## Ru₇Co [Pmmm, No. 47]
revPBE results
density of states within about 0.2 eV of the Fermi level: 1.189 states/eV per atom
spin polarisation near the Fermi level: -6.62 %
largest spin moment on one atom: 1.158 μB

## LiIn [Pm3̄m, No. 221]
r²SCAN results
density of states within about 0.2 eV of the Fermi level: 0.285 states/eV per atom
mean Fermi velocity: 12.98 10⁵ m/s

## Si₅C₄Ge [R3m, No. 160], pressure: 8 GPa
r²SCAN results
density of states within about 0.2 eV of the Fermi level: 0.093 states/eV per atom

## TiNbO₄ [Cmmm, No. 65], constrained to the TiVO₄ lattice
optB88-vdW results
density of states within about 0.2 eV of the Fermi level: 0.500 states/eV per atom